[MACE-MPA-0 (machine-learned potential)] TiNbV2Pd12 (No. 139): ΔHf = -0.38 eV atom⁻¹
[r2SCAN] Y3SiN (Pm-3m): ΔHf = -1.08 eV atom⁻¹
[MACE-MPA-0 (machine-learned potential)] CuCoSnSe4 (No. 74): ΔHf = -0.28 eV atom⁻¹
[r2SCAN] Sr2HfZrP4 (No. 74): ΔHf = -1.25 eV atom⁻¹
[r2SCAN] Pd5AuSb (No. 123): ΔHf = -0.26 eV atom⁻¹
[SevenNet-l3i5 (machine-learned potential)] Ti5Co4Al (P4/mmm): ΔHf = -0.44 eV atom⁻¹
[r2SCAN] LaCe5IrSe2 (No. 38): ΔHf = -1.00 eV atom⁻¹
[r2SCAN] NbRh2Cu3Al2 (No. 156): ΔHf = -0.30 eV atom⁻¹